compound; case; theory; remark; result
organosilicate glass (SiCOH) with CH2 as a quarter of its bridges (modelled as Si32C16O48H32); reaction Si-C + H2 → Si-H + H-C of one molecule with one Si-C bond, at one 1.88 Å bond picked as typical, with the attacked Si bonded to 2 O and 2 C, and the leaving C to 2 H and 2 Si at angles of 107°, 108° and 118° to the bond; rev-vdW-DF2 on r²SCAN+rVV10 geometries; "not checked against measurements; the glass is a bond-switching model"; reactant complex energy with respect to the isolated molecule and the empty glass -0.10 eV
fragmentation of BaI into barium and iodine atoms in the vapor phase; -; CCSD(T)//ωB97X-D3(BJ); "not checked against measurements; the neutral has a lower form"; bond dissociation energy at 0 K 3.09 eV